Simulation summary

When a substitutional tantalum impurity at the titanium site in C40 titanium disilicide (16.7% Ta) is calculated with LDA, the density of states within about 0.4 eV of the Fermi level is 0.363 states/eV per atom. We ran AM05 on Pd substituting for Cu (site 1 of 2) in Cu6ZnGa (space group P-6m2) (1 in 18) and found that its density of states within about 0.4 eV of the Fermi level is 0.281 states/eV per atom. We ran LDA on a substitutional antimony impurity at the arsenic site (site 1 of 2) in Ga3NPAs (space group Cm) (1 in 6) and found that its density of states within about 0.4 eV of the Fermi level is 0.051 states/eV per atom. We ran rVV10 on a substitutional aluminum impurity at the antimony site (3-fold site) in Sb2AsS2 (space group C2/m) (1 in 12) (remark: doubtful: the average over energy may be far from the value at the Fermi level itself, and can even change the other way) and found that its density of states within about 0.4 eV of the Fermi level is 0.074 states/eV per atom. When a neutral Te vacancy (site 1 of 3) in Hf2TiTe6 (space group P-3m1) (36-atom cell) is calculated with rVV10, the density of states within about 0.4 eV of the Fermi level is 0.482 states/eV per atom. When a neutral Ba vacancy in BaZrP2 (space group R-3m) (28-atom cell) is calculated with PBEsol, the density of states within about 0.4 eV of the Fermi level is 0.361 states/eV per atom. When VFe3 (space group Fmmm) is calculated with r²SCAN (remark: doubtful), the density of states within about 0.4 eV of the Fermi level is 0.541 states/eV per atom, the spin polarisation near the Fermi level is -46.29 % and the largest spin moment on one atom is 2.663 μB. When CePt4In (space group F-43m) is calculated with r²SCAN, the density of states within about 0.4 eV of the Fermi level is 1.274 states/eV per atom. We ran BEEF-vdW on a neutral rhodium monovacancy in CrIr2Rh (space group P4/mmm) (32-atom cell) and found that its density of states within about 0.4 eV of the Fermi level is 0.962 states/eV per atom, its spin polarisation near the Fermi level is 32.39 % and its largest spin moment on one atom is 1.911 μB. When Cd substituting for Al (12-fold site) in YRhAl5 (space group P4/mmm) (5% Cd) is calculated with r²SCAN, the density of states within about 0.4 eV of the Fermi level is 0.251 states/eV per atom. When a substitutional platinum impurity at the copper site in Sc4ZrCu (space group P4/mmm) (1 in 4) is calculated with LDA, the density of states within about 0.4 eV of the Fermi level is 1.393 states/eV per atom. When FeAl2 (space group Fd-3m) is calculated with PBEsol+SOC, the density of states within about 0.4 eV of the Fermi level is 0.653 states/eV per atom. We ran r²SCAN on a substitutional bismuth impurity at the ruthenium site in pyrite-type ruthenium oxide (1 in 8) and found that its density of states within about 0.4 eV of the Fermi level is 0.561 states/eV per atom. We ran r2SCAN+SOC on a substitutional bismuth impurity at the iridium site in Ca5Ir3O12 (space group P-62m) (1 in 6) and found that its density of states within about 0.4 eV of the Fermi level is 0.361 states/eV per atom. When a neutral germanium antisite on the carbon site (site 2 of 3) in Ge4Si5C3 (space group P3m1) (36-atom cell) is calculated with r²SCAN, the density of states within about 0.4 eV of the Fermi level is 0.141 states/eV per atom. When SrPb3V2O8 (space group Amm2) is calculated with r2SCAN-L, the density of states within about 0.4 eV of the Fermi level is 0.262 states/eV per atom, the spin polarisation near the Fermi level is 92.89 % and the largest spin moment on one atom is 1.034 μB.